DFT results

With HSE06, we obtain for a C atom (bonded to 1 C at 1.51 Å and 3 Si at 1.94 to 1.98 Å; 1.6 Å from the defect's centre; 6.3 Å into the 4H-SiC from the interface at the Si face (0001) of 4H-SiC) at a Si vacancy (charge +2; 5.8 Å into the 4H-SiC from the interface at the Si face (0001) of 4H-SiC) in a stack of SiO₂/4H-SiC stack with (0001) and (000-1) interfaces (remark: one small model of the interface; atoms move off their sites) a q_IAO(C) in the ground state of -0.72 e.